First-principles data

Ca8Sb5Te (space group I-4), lead atom occupying an antimony lattice site (site 1 of 2), 1/10 substitution | DFT (r2SCAN) | lattice constant a 9.505 Å | c lattice constant 9.480 Å | mean dopant–neighbour distance over the 8 closest atoms 3.367 Å | change in cell volume per atom 0.648 %
Sc3AgAu2Al3 (space group P31c) | hybrid DFT (HSE06) | density of states within about 0.4 eV of the Fermi energy 0.238 states/eV per atom
In3AlGa3P2As5 (space group Cm) | DFT (r2SCAN) | harmonic average of the effective mass of holes over crystal directions 0.154 mₑ | isotropic shear modulus μ (Hill approximation) 39.67 GPa | E_Hill 99.83 GPa | enthalpy of mixing ΔH_mix from the Cm end members In3Al4P2As5 and In3Ga4P2As5 0.481 meV per atom | νH 0.258 | empirically estimated Vickers hardness 5.991 GPa
LaZnAsN (space group P63mc) | DFT (PBEsol) | V/N 19.8 A^3/atom
Sc8AgGa2 (space group C2/m), neutral vacant scandium site (13-fold site), supercell size: 33 atoms | hybrid DFT (HSE06) (remark: doubtful: a label or description may not fit the structure that was computed) | density of states within about 0.4 eV of the Fermi energy 0.787 states/eV per atom
BaAlSnH (space group P3m1), (11-20) surface, 9.1 Å thick | DFT (r2SCAN) | calculated minimum vertical band gap 0.723 eV
Ba2NH (space group P-3m1), (11-20) surface, 3.9 Å film | hybrid DFT (HSE06) | calculated bandgap 1.23 eV
ScZrPtPd, (110)-oriented film, ≈9 Å thick, Pd → Ag substitution at the outermost Pd sites | DFT-LDA | density of states within about 0.2 eV of the Fermi energy 0.934 states/eV per atom
ZrTiN (space group Pmmn) | MS-B86bl | density of states within about 0.4 eV of the Fermi energy 0.682 states/eV per atom
ordered SnS1.2Se0.8 (space group Cm), indium atom occupying a tin lattice site (next to 6 S), 1/10 substitution | r2SCAN+D3(BJ) | lattice constant a 13.43 Å | unit-cell parameter b 3.735 Å | mean dopant–neighbour distance over the 6 closest atoms 2.630 Å | change in cell volume per atom -2.090 %
ZrPd6Zn (space group P4/mmm), neutral zinc-on-palladium antisite (site 2 of 2), supercell size: 32 atoms | DFT (r2SCAN) | density of states within about 0.4 eV of the Fermi energy 0.441 states/eV per atom
InCu3O2 (space group Cmce), (010) surface, 11.0 Å film | DFT (r2SCAN) | CBM depth below vacuum 4.25 eV